- TiVC<sub>2</sub> (P4/mmm, no. 123), (110) surface plane, 6.3-Å-thick slab: LDA (remark: doubtful: it includes the strain energy of another functional's geometry) surface formation energy 1.85 J/m²
- L12 Fe<sub>3</sub>Pt (Pm-3m, no. 221), (111) surface plane, 4.3-Å-thick slab: PBE surface formation energy 1.88 J/m²
- TiTaSi2 (Immm), (100) surface, 5.4 Å film: PBE surface formation energy 2.00 J/m²
- LaRhGe<sub>3</sub> (I4mm, no. 107), (100) surface plane, 4.4-Å-thick slab: LDA+SOC (remark: doubtful: it includes the strain energy of another functional's geometry) surface formation energy 1.28 J/m²
- CaPtGa (Pnma), (010) surface, 4.4 Å film: r²SCAN+rVV10+SOC (remark: doubtful: it includes the strain energy of another functional's geometry) surface formation energy 1.11 J/m²
- half-Heusler NiZnSb, (110) surface plane, 8.3-Å-thick slab: PBE (remark: doubtful: it includes the strain energy of another functional's geometry) surface formation energy 1.03 J/m²
- Fe<sub>5</sub>Ni (Cmmm, no. 65), (010) surface plane, 7.8-Å-thick slab: SevenNet-0 (machine-learned potential) surface formation energy 1.44 J/m²
- ordered Zr<sub>0.5</sub>Ti<sub>0.5</sub>N (Pmmn, no. 59), (001) surface plane, 12.4-Å-thick slab: PET-OMAD-S (machine-learned potential) surface formation energy 2.76 J/m²
- MnP (manganese monophosphide) (Pnma, no. 62), (001) surface plane, 5.8-Å-thick slab: r2SCAN (remark: doubtful: it includes the strain energy of another functional's geometry) surface formation energy 1.72 J/m²
- Mg<sub>2</sub>CdZnO<sub>4</sub> (P4mm, no. 99), (110) surface plane, 8.8-Å-thick slab: PBEsol surface formation energy 0.64 J/m²
- Mo2C (Pbcn), (001) surface, 10.4 Å film: MACE-MPA-0 (machine-learned potential) surface formation energy 3.24 J/m²
- CoNiCu<sub>2</sub> (I-4m2, no. 119), (100) surface plane, 7.1-Å-thick slab: PBEsol surface formation energy 2.19 J/m²
- GaAlWO6 (P-421m), (100) surface, 9.2 Å film: LDA (remark: doubtful: it includes the strain energy of another functional's geometry) surface formation energy 1.44 J/m²
- ordered Sr<sub>0.5</sub>Ca<sub>0.5</sub> (P4/mmm, no. 123), (110) surface plane, 11.5-Å-thick slab: r²SCAN+D4 (remark: doubtful: it includes the strain energy of another functional's geometry) surface formation energy 0.44 J/m²
- CoCu<sub>2</sub> (I4/mmm, no. 139), (100) surface plane, 4.9-Å-thick slab: PBEsol surface formation energy 2.09 J/m²
- In<sub>3</sub>PAsSb (Imm2, no. 44), (010) surface plane, 10.9-Å-thick slab: PBE (remark: doubtful: it includes the strain energy of another functional's geometry) surface formation energy 0.43 J/m²
- Ti<sub>3</sub>CN<sub>2</sub> (C2/m, no. 12), (100) surface plane, 9.0-Å-thick slab: r2SCAN surface formation energy 3.53 J/m²
- ordered Hf<sub>0.5</sub>Zr<sub>0.5</sub>N (P4/mmm, no. 123), (110) surface plane, 9.0-Å-thick slab: PBEsol surface formation energy 1.69 J/m²
- RbNaTiF<sub>6</sub> (F-43m, no. 216), (110) surface plane, 12.0-Å-thick slab: PBE surface formation energy 0.26 J/m²
- CaPbF<sub>4</sub> (P2<sub>1</sub>/m, no. 11), (010) surface plane, 3.8-Å-thick slab: PET-MAD-S 1.6 (machine-learned potential) surface formation energy 0.34 J/m²
- Ag<sub>2</sub>CuAl (Cm, no. 8), (010) surface plane, 5.9-Å-thick slab: PET-OMat-S (machine-learned potential) surface formation energy 1.10 J/m²
- GaAlNP (P3m1), (11-20) surface, 5.2 Å film: PBEsol surface formation energy 0.77 J/m²
- matlockite-type SrFCl (P4/nmm, no. 129), (100) surface plane, 6.2-Å-thick slab: MACE-MPA-0 (machine-learned potential) surface formation energy 0.46 J/m²
- gamma-TiCu, (100) surface plane, 9.2-Å-thick slab: PET-OMAD-S (machine-learned potential) surface formation energy 2.28 J/m²